Computed values

rhombohedral Al1 Ga1 O6 Ti2 [R3] by LAK (remark: doubtful: it includes the strain energy of another functional's geometry) → formation energy per atom -2.86 eV/atom
monoclinic Al2 As3 In3 P2 [Cm] by SevenNet-l3i5 (machine-learned potential) → formation energy per atom -0.36 eV/atom
cubic Cs1 F4 K3 [Pm-3m] by PBEsol → VRH shear modulus G 14.71 GPa, Young's modulus (Voigt–Reuss–Hill average) 37.88 GPa, maximum zone-centre phonon frequency ω_max of the modelled cell 237.5 cm^-1, excess enthalpy over a mechanical mixture of Fm-3m CsF and Fm-3m KF 46.11 meV per atom, VRH Poisson's ratio 0.287, longitudinal sound speed in the polycrystalline material 3.928 km/s
orthorhombic Nb1 O4 Ti1 [Cmmm], (010) surface, d_slab = 10.2 Å by PBE → surface energy σ 0.46 J m⁻²
rhombohedral Rh1 Ru1 [R-3m], (11-20) surface, d_slab = 4.0 Å by PBE → density of electronic states g(E) within roughly 0.2 eV on either side of the Fermi level 1.607 states/eV per atom
tetragonal Ge [I41/amd], neutral Ge vacancy (VGe), in-plane strain: +1% biaxial, plane: (001), cell size: 32 atoms, μi = μi(pure element) by SevenNet-0 (machine-learned potential) → E_f 0.97 eV; vs measured: Ge (Fd-3m): vacancy formation energy = 2 eV (from quenched-in acceptor attributed to vacancy, quenching)
tetragonal Ni2 S1 Se1 [P4mm], freestanding sheet, thickness of 3 layers by rev-vdW-DF2 (remark: doubtful) → cleavage energy Ecl 0.55 J m⁻²
rhombohedral Ag1 Ru1 [R-3m] by AM05 → density of electronic states g(E) within roughly 0.4 eV on either side of the Fermi level 1.243 states/eV per atom
Cl4 Fe3 In1 O4, freestanding sheet by RPBE (remark: not the ground state) → largest atomic spin magnetic moment 4.005 μ_B
GeSiO4 [P21/c] by PBEsol → a-axis lattice constant 5.120 Å, length of lattice vector b 4.322 Å, c 5.119 Å, mass density 5.287 g/cc, mean nearest-neighbour (NN) spacing 1.787 Å, interaxial angle β in the conventional cell 114.0 °
Pt2S2SeTe [P3m1], Br substituting for S (site 2 of 2), 1 in 8 by PBE+D3(BJ) → a-axis lattice constant 3.776 Å, c 9.674 Å, mean distance between the dopant and its 3 nearest neighbours 2.647 Å, relative change in volume per atom 2.233 %
SnPtSSe3 [Pm], sheet, 1 layer by r2SCAN+rVV10 (remark: doubtful) → ionisation energy 5.65 eV
orthorhombic Al4 Mo1 Ti1 [Amm2] by r2SCAN+rVV10 → density of electronic states g(E) within roughly 0.4 eV on either side of the Fermi level 0.569 states/eV per atom
monoclinic Se1 Sn1 Te3 W1 [C2/m] by LDA (remark: doubtful: it includes the strain energy of another functional's geometry) → excess enthalpy over a mechanical mixture of Imma WSnTe4 and Imma WSnSe4 2.384 meV per atom
YSc2InN4 [I-4m2], (100) surface, 4.6 Å film by PBE → ionisation energy 3.29 eV
stannite Cu2HgGeS4 [I-42m], Zn substituting for Hg, 1 in 4 by r2SCAN0 → calculated width of the largest electronic gap close to EF 2.154 eV, calculated energy of the lowest unoccupied state relative to the highest occupied state 2.154 eV; vs measured: undoped Cu2HgGeS4 (high-temperature orthorhombic, Pmn21): band gap = 1.6 eV